{"formula": "MoWN₂", "sg": "Cc", "case": "(001) biaxial strain, ε = -1%", "xc": "PBEsol", "DOS within ~0.4 eV of EF [states/eV per atom]": 0.404, "total energy per atom referenced to zero strain [meV/atom]": 4.583, "⟨σ∥⟩ (tension positive) [GPa]": -6.550}
{"formula": "NbV₂TiO₈", "sg": "Pmmm", "xc": "PBEsol", "DOS within ~0.4 eV of EF [states/eV per atom]": 0.498, "electron spin polarization in an energy window around EF [%]": 75.60, "max. atomic spin moment ms [Bohr magnetons]": 1.163}
{"formula": "ReW₃Se₈", "sg": "P6̄m2", "case": "P = 1.5 GPa", "xc": "r2SCAN", "remark": "doubtful: the average over energy may be far from the value at the Fermi level itself, and can even change the other way", "DOS within ~0.4 eV of EF [states/eV per atom]": 0.237}
{"formula": "Ni₄GeSi", "sg": "Pmn2₁", "xc": "AM05", "DOS within ~0.4 eV of EF [states/eV per atom]": 0.432}
{"formula": "WNbS₂Se₂", "sg": "Pm", "case": "+0.75% [010] uniaxial strain", "xc": "PBE+D3(BJ)", "DOS within ~0.4 eV of EF [states/eV per atom]": 0.377, "total energy per atom referenced to zero strain [meV/atom]": 0.529, "σ_uniaxial (tensile > 0) [GPa]": 1.293}
{"formula": "NbTa₂PS₁₀", "sg": "Pmm2", "case": "P = 1.5 GPa", "xc": "r2SCAN", "remark": "doubtful: the cells may differ in a second way, such as a distortion that only some of them made, so their differences needn't come from the stated change", "DOS within ~0.4 eV of EF [states/eV per atom]": 0.376}
{"formula": "MnPdGe", "sg": "P-62m", "case": "spins ferromagnetic", "xc": "revPBE", "DOS within ~0.4 eV of EF [states/eV per atom]": 0.429, "electron spin polarization in an energy window around EF [%]": -42.07, "max. atomic spin moment ms [Bohr magnetons]": 3.468}
{"formula": "Ga2In3BN6", "sg": "Amm2", "xc": "PBEsol", "remark": "doubtful", "DOS within ~0.4 eV of EF [states/eV per atom]": 0.115}
{"formula": "Ti3NbO8", "sg": "P2/m", "case": "+3% biaxial strain in the (100) plane", "xc": "PBE", "remark": "doubtful", "DOS within ~0.4 eV of EF [states/eV per atom]": 0.389}
{"formula": "NbW3S8", "sg": "Imm2", "case": "-3% biaxial strain in the (010) plane", "xc": "LDA", "DOS within ~0.4 eV of EF [states/eV per atom]": 0.284}
{"formula": "PbPdO2", "sg": "Imma", "xc": "PBEsol", "DOS within ~0.4 eV of EF [states/eV per atom]": 0.098}
{"formula": "Mo₄NbTaP₆", "sg": "Cm", "xc": "r2SCAN", "remark": "doubtful: the average over energy may be far from the value at the Fermi level itself, and can even change the other way", "DOS within ~0.4 eV of EF [states/eV per atom]": 0.426}
{"formula": "Zr₂HfN₃", "sg": "P3̄m1", "case": "(0001) biaxial strain, ε = -1%", "xc": "PBE", "DOS within ~0.4 eV of EF [states/eV per atom]": 0.328, "total energy per atom referenced to zero strain [meV/atom]": 3.259, "⟨σ∥⟩ (tension positive) [GPa]": -4.356}
{"formula": "MoC", "sg": "P3m1", "case": "(0001) biaxial strain, ε = -1.5%", "xc": "r2SCAN", "remark": "doubtful: the average over energy may be far from the value at the Fermi level itself, and can even change the other way", "DOS within ~0.4 eV of EF [states/eV per atom]": 0.398}
{"formula": "alpha-Nb₂C", "sg": "Pnma", "case": "-0.8% [010] uniaxial strain", "xc": "PBEsol", "DOS within ~0.4 eV of EF [states/eV per atom]": 0.431, "total energy per atom referenced to zero strain [meV/atom]": 1.115, "σ_uniaxial (tensile > 0) [GPa]": -3.107}
{"formula": "Mn₂ZnSe₄", "sg": "Fd3̄m", "case": "(001) biaxial strain, ε = -0.5%", "xc": "PBEsol", "DOS within ~0.4 eV of EF [states/eV per atom]": 0.563, "electron spin polarization in an energy window around EF [%]": 16.37, "max. atomic spin moment ms [Bohr magnetons]": 3.515, "total energy per atom referenced to zero strain [meV/atom]": 0.143, "⟨σ∥⟩ (tension positive) [GPa]": -0.247}
{"formula": "Ir₇Ti₄Ge₆", "sg": "Im3̄m", "case": "lattice parameters set to Ti₄Co₇Ge₆ values", "xc": "PBEsol", "DOS within ~0.4 eV of EF [states/eV per atom]": 0.439}
{"formula": "Al₈Mn₄Sc", "sg": "I4/mmm", "xc": "WC", "DOS within ~0.4 eV of EF [states/eV per atom]": 0.668}
{"formula": "NbTiCrN₃", "sg": "P3̄m1", "case": "+2.4% [0001] uniaxial strain", "xc": "PBEsol", "DOS within ~0.4 eV of EF [states/eV per atom]": 0.492, "electron spin polarization in an energy window around EF [%]": 8.65, "max. atomic spin moment ms [Bohr magnetons]": 2.207, "σ_uniaxial (tensile > 0) [GPa]": 6.349}
{"formula": "CuCo", "sg": "R3̄m", "xc": "LDA", "DOS within ~0.4 eV of EF [states/eV per atom]": 1.057, "electron spin polarization in an energy window around EF [%]": -61.20, "max. atomic spin moment ms [Bohr magnetons]": 1.428}
{"formula": "TaNb₃O₈", "sg": "Cmmm", "case": "lattice parameters set to Nb₃VO₈ values", "xc": "optB88-vdW", "DOS within ~0.4 eV of EF [states/eV per atom]": 0.402}
{"formula": "CoZn", "sg": "P6/mmm", "case": "spins ferromagnetic", "xc": "PBEsol", "DOS within ~0.4 eV of EF [states/eV per atom]": 0.828, "electron spin polarization in an energy window around EF [%]": -50.22, "max. atomic spin moment ms [Bohr magnetons]": 1.349}
{"formula": "InTl", "sg": "P4/mmm", "xc": "PBE", "DOS within ~0.4 eV of EF [states/eV per atom]": 0.529, "energy relative to the R3̄m ordering [meV/atom]": 2.188}
{"formula": "Hf₂NbSr₃O₉", "sg": "P4/mmm", "case": "lattice parameters set to Sr₃NbTi₂O₉ values", "xc": "PBE", "remark": "doubtful", "DOS within ~0.4 eV of EF [states/eV per atom]": 0.142}